{"compound": "Be/Ga2AsP(110)", "method": "r2SCAN", "interfacial energy γ [J m⁻²]": 1.72}
{"compound": "GaP/GaAs0.25P0.75 on GaP(001)", "method": "HSE06 + SOC", "electron barrier from GaP into GaAs0.25P0.75 [eV]": -0.013, "hole barrier from GaP into GaAs0.25P0.75 [eV]": -0.218, "calculated energy gap of GaP [eV]": 2.218, "calculated energy gap of GaAs0.25P0.75 [eV]": 1.987}
{"compound": "In0.3125Ga0.6875As0.1875Sb0.8125/Zn0.3125Cd0.6875Se on GaSb(110)", "method": "HSE06 + SOC", "remark": "this method failed a lab check: barrier for electrons", "electron barrier from In0.3125Ga0.6875As0.1875Sb0.8125 into Zn0.3125Cd0.6875Se [eV]": -0.338}
{"compound": "Fd-3m Si(110) on I-42d AgAlS2(110)", "method": "HSE06", "remark": "this method missed its lab check", "hole barrier from Si into AgAlS2 [eV]": 1.71, "electron barrier from AgAlS2 into Si [eV]": -0.35}
{"compound": "Zr3In/GaP(001)", "method": "r2SCAN", "interfacial energy γ [J m⁻²]": -0.79}
{"compound": "I-42d ZnSnSb2(110) on F-43m GaSb(110)", "method": "r²SCAN+rVV10 with HSE06 band edges", "remark": "not checked against measurements", "hole barrier from ZnSnSb2 into GaSb [eV]": 0.05, "electron barrier from GaSb into ZnSnSb2 [eV]": -0.20}
{"compound": "F-43m SiC(110)/P41212 TeO2(101) interface", "method": "r²SCAN+rVV10 with HSE06 band edges", "hole barrier from SiC into TeO2 [eV]": 0.93, "electron barrier from TeO2 into SiC [eV]": -0.98}
{"compound": "TiNi2Ga/ZnO(000-1)", "method": "r²SCAN with HSE06 band edges", "remark": "this method failed its lab check", "Schottky barrier Φn [eV]": 0.97, "Schottky barrier Φp [eV]": 1.53}
{"compound": "PtTe2/MoS2 bilayer", "method": "r²SCAN+rVV10 with HSE06 band edges", "remark": "this method failed a lab check: barrier for holes", "hole barrier from MoS2 into PtTe2 [eV]": -1.603}
{"compound": "Mg3La/AlN(0001)", "method": "r2SCAN", "interfacial energy γ [J m⁻²]": 1.42}
{"compound": "sulfur replacing silicon at the interface between NiSi(010) and Si(001)", "system": "1.69×10¹⁴ cm⁻²", "method": "HSE06", "remark": "a nearly equal site gives another shift; this method puts another site lower; an idealized interface; the same calculation in r2SCAN failed its lab check", "E(impurity at interface) − E(impurity in bulk Si) [eV]": -1.54, "interfacial segregation energy relative to bulk NiSi [eV]": -1.15, "partitioning energy (bulk NiSi minus bulk Si) [eV]": -0.38, "dopant-induced shift of the electron Schottky barrier [eV]": -0.27}
{"compound": "Nb2O5(100) (B-type pentoxide type) with a Pd(001) overlayer", "method": "r²SCAN+rVV10", "film–substrate separation [Å]": 1.75}